Computed values

DFT (r2SCAN) predicts that SrInSi (C2/m) has a volume of 26.4 Å³/atom.

r2SCAN+U gives Mg₂CrV₃O₈ (R3̄) a local magnetic moment on Cr of -2.41 μB and a local magnetic moment on V of 1.53 μB.

hybrid DFT (HSE06) predicts that C₂₈H₂₆Cu₂N₆S₄ (P1̄) has a calculated electronic band gap of 1.67 eV.

DFT (r2SCAN) gives La₅B₂O₂N₄ (C2/m) (remark: metallic, and in good metals electrons carry most of the heat) a bulk/shear modulus ratio of 1.85, a longitudinal elastic wave velocity (vl) of 5.88 km/s, a shear sound velocity of 3.30 km/s, an average sound velocity of 3.67 km/s, a TD of 441 K and a κph,min of 1.1 W m⁻¹ K⁻¹.